Calculated properties

Ni(111) on AlF3(11−20) (rhombohedral trifluoride structure) was studied in r²SCAN+rVV10, where its spacing equals 2.40 Å.

a C2/m ZnV2O6(001)/C2/c BiVO4(110) junction, lattice match 3 was studied in r²SCAN+rVV10, where its work of separation equals 0.864 J/m², its shortest distance across equals 1.84 Å and its interface dipole equals 0.206 eV.

trigonal V6C5 (No. 151) was studied in r²SCAN, where its net moment equals 0.00 μB per atom.

an AlPt electrode on HfO2 was studied in r²SCAN with HSE06 band edges (remark: a learned potential made the glass; doubtful), where its hole barrier equals 3.75 eV.

an I4/mcm W5Si3(110)/P-3m1 HfSe2(0001) junction was studied in r²SCAN+rVV10 (remark: this method failed a lab check: work of separation), where its work of separation equals 0.923 J/m².

Within r²SCAN+rVV10, monolayer BiOCl stacked on monolayer GeH is found to have a binding energy of 7.67 meV/Å², a spacing of 2.67 Å and an interface dipole of -0.0310 eV.

Within r²SCAN, tetragonal In3CuSb2Te2 (No. 115) is found to have an energy of formation of -0.30 eV per atom.

Within r²SCAN+rVV10 with HSE06 band edges, R-3m Ba3V2O8(0001) contacted by Pnma PtSi(011) (remark: this method failed a lab check: a barrier's change between two metals on one substrate) is found to have an electron barrier of 1.01 eV and a hole barrier of 4.34 eV.

Within r²SCAN+rVV10, R-3m As(0001) on P63/mmc Ti3Al(0001) is found to have a work of separation of 2.34 J/m², a shortest distance across of 2.41 Å and a contact potential of 0.0675 eV.

tetragonal Pt5Sc4Sr (No. 123) was studied in r²SCAN+rVV10, where its net moment equals 0.00 μB per atom.

Within r²SCAN, rhombohedral Ni16Sr2Li (No. 160) is found to have an energy of formation of 0.01 eV per atom.

Within r²SCAN+rVV10 with HSE06 band edges, ML phosphorene/Nb(110) (remark: the sheet didn't stay whole; this method failed a lab check: a barrier's change between two contacts, against spectra) is found to have an electron barrier of 0.336 eV and a hole barrier of 1.18 eV.